First-principles data

Formula & Case & Functional & Remark & Result \\
\hline
boron nitride & N primary knock-on atom (PKA), h-BN structure, bonded to 3 B, 192-atom cell, 0 K, r2SCAN+rVV10 lattice parameters, PKA direction [0 -1 1 0.32] in four-index notation, 63° off-bond, 1.2 Å impact parameter on the B atom 2.6 Å ahead, individual trajectory, recoil energy 24.8 eV & HSE06 on r2SCAN geometries & not checked against measurements & total formation energy of the relaxed residual defects 11.26 eV \\
zincblende silicon carbide & sodium at the carbon position, 1×10²⁰ defects per cm³ in the +2 charge state, 1 unpaired spin each, Na displaced from the lattice site, without phonon-carrier scattering & r2SCAN + T-matrix and Boltzmann transport & this method missed its lab check on dopants that give free carriers; the defect's scattering is probably a little low; leaves out scattering by the defect's spin or reorientation; rough, as an atom is too loosely held to be harmonic & average phonon-defect scattering rate at 2 THz due to force-constant changes only 3.6 ns⁻¹; average phonon-defect scattering rate at 3 THz due to force-constant changes only 10 ns⁻¹; average phonon-defect scattering rate at 4 THz due to force-constant changes only 220 ns⁻¹; average phonon-defect scattering rate at 6 THz due to force-constant changes only 110 ns⁻¹; average phonon-defect scattering rate at 8 THz due to force-constant changes only 150 ns⁻¹; average phonon-defect scattering rate at 12 THz due to force-constant changes only 140 ns⁻¹ \\
freestanding ZrO₂ membrane with (101) faces and 6 cation layers, derived from the polar oIII polymorph (Pca2_1) & polar axis [001], positive face: F⁻ added, negative face: O → F, 1 each per 37 Å² & HSE06 on r2SCAN+rVV10 geometries & not checked against measurements; the bare film is only metastable & reaction energy ΔE_r of the bare film with HF, releasing H₂O, per pair of charges placed on the faces (negative if exothermic) -3.537 eV; IP − IP_bare (each from the bulk valence band edge and averaged over both faces) 0.78 eV \\
amorphous Ga-Zn oxide (Ga:Zn = 1:1) & Ga atom (with a share of the trapped electrons; neighbours O at 1.86, 1.92 and 1.96 Å; nearest metal Zn at 2.44 Å; 3.38 Å from the defect) at interstitial H (charge -1; as a hydroxyl; nearest metals Zn at 2.2 Å, Zn at 2.3 Å, Ga at 2.4 Å, Ga at 2.5 Å and Zn at 2.6 Å) & LAK ΔSCF on r2SCAN geometries & not checked against measurements; a learned potential made the glass; metals trap two of the electrons; includes a lasting rearrangement of the glass; without the cell's charged background, about 0.2 eV higher per unit of positive charge & core-electron binding energy shift ΔCEBE of Ga 2p from the Ga mean in the defect-free film -0.48 eV \\